DFT results

formula  space group  case  theory  calculated band gap [eV]
CuAlSiSe4  I-4  -3% biaxial strain in the (001) plane  B3LYP  3.17
CoPRe  Pnma, No. 62  -  PBE  0.00